{"compound": "O4TiW", "space_group": "No. 65", "method": "PET-OMat-S (machine-learned potential)", "remark": "doubtful: it relaxed to a cell whose proportions differ from the given one's by over 8%", "volume [Å³ per atom]": 11.5}
{"compound": "Ag3Bi2S6Sb", "space_group": "No. 164", "method": "r²SCAN", "volume [Å³ per atom]": 21.9}